DFT results

Q: What does DFT (PBEsol) give for AlIn₃PAs₃ in R3m (-1.5% uniaxial strain along [1-100])?
A: The calculated VBM–CBM gap is 0.20 eV.